crystal  symmetry  case  functional  remark  result
monoclinic SnSr2I6  C2/m  -  optB86b-vdW  doubtful: it includes the strain energy of another functional's geometry  ΔH_f -1.7 eV/atom
monoclinic Ti2NbHfN2  Pm  -  r2SCAN  -  electron-phonon coupling constant λ 0.459; mean free path of electrons at room temperature 3.900 nm
Mn2GeTe4  I-42m  -  PBEsol  -  net spin moment 0.0 μ_B/atom
Ag2HgSnS2Se2  C2  -  rev-vdW-DF2  -  mean atomic volume 26 Å³ per atom
Ga5AlN6  Cmmm  -1% biaxial strain in the (001) plane  PBEsol  -  strain energy E_s 2.303 meV/atom; half-trace of the in-plane stress tensor (compression negative) -4.095 GPa
orthorhombic RuFe5  Cmmm  -  PBEsol  -  bulk modulus K 220 GPa
tetragonal GaZnTi2  P4/mmm  -  HSEsol  -  mean atomic volume 15 Å³ per atom
hexagonal ZnNb4GeC2  P-6m2  -  LDA  -  density of states N(E) averaged over approximately E_F ± 0.2 eV 0.415 states/eV per atom
monoclinic ScLuSe2O6F2  Pm  -  PBEsol  -  mean atomic volume 15 Å³ per atom
rhombohedral AlSiS  R-3m  at 1 GPa  rev-vdW-DF2  -  lowest optical phonon frequency at Γ (imaginary shown as negative) 76.91 cm-1; mean κ_lat (T = 300 K) 24.12 W/(m·K); phonon thermal conductivity perpendicular to the c-axis at room temperature 33.51 W/(m·K); κ_L along the c axis at room temperature 5.337 W/(m·K); orientation-averaged phonon thermal conductivity at room temperature for isotopically pure material 24.60 W/(m·K)
orthorhombic CuMo  Pmmn  -  r2SCAN  -  density of states N(E) averaged over approximately E_F ± 0.2 eV 0.576 states/eV per atom; Fermi velocity averaged over the Fermi surface 4.425 10⁵ m/s; intraband plasma frequency ω_p (isotropic average) 5.133 eV; mean ρ_0 × λ over crystal directions 10.46 10⁻¹⁶ Ω m²
Ni2InF8  C2/m  -  rVV10  not the ground state  net spin moment 0.3 μ_B/atom